Simulation summary

DFT (PBEsol) run on LaIr2Si2 (space group I4/mmm, #139) finished: formation enthalpy = -1.1 eV per atom
r2SCAN meta-GGA run on rubidium tetrafluoroaurate (RbAuF4) (space group I4/mcm, #140) finished: formation enthalpy = -2.0 eV per atom
r2SCAN meta-GGA run on Li3DySb2 (space group P-3m1, #164) finished: formation enthalpy = -1.0 eV per atom
r²SCAN+rVV10 run on SnWO4 (space group Pnna) finished: formation enthalpy = -2.1 eV per atom; vs measured: SnWO4 (phase not stated): formation enthalpy -1163 kJ/mol (298 K)
DFT (PBE) run on MoIrB (space group P-62m, #189) finished: formation enthalpy = -0.2 eV per atom
HSE06 hybrid DFT run on double perovskite Sr2MgTeO6 (space group I4/m, #87) finished: formation enthalpy = -2.4 eV per atom
DFT (PBE) run on SrMg2Ag (space group Cmcm, #63) finished: formation enthalpy = -0.2 eV per atom
r2SCAN meta-GGA run on RbIr2P2 (space group I4/mmm, #139) finished: formation enthalpy = -0.7 eV per atom